Computed values

Crystal; Symmetry; Case; Theory; Remark; Result
Mg2Cd3S3Te2; R3m; (11-20) surface, 4.3 Å film; WC; -; ionization potential 5.8 eV
VFe4Pt5; P4/mmm; -; DFT-r2SCAN; -; "lattice constant a 2.725 Å; lattice constant c 18.75 Å; density 14.90 g/cm³; mean distance to the nearest neighbour 2.679 Å; shortest distance between two atoms 2.675 Å"
chalcopyrite MgSiAs2; I-42d; tin incorporated on the arsenic sublattice (SnAs), 12.5% Sn substitution; DFT-PBEsol; doubtful: the moment doesn't fit the electron count, so bands are partly filled on this k-mesh; "net spin moment of the cell 0.831 μB; largest spin moment on one atom 0.151 μB"
Ta2NbIr; P42/mmc; -; HSE12s; -; density of states within about 0.4 eV of the Fermi level 0.431 states/eV per atom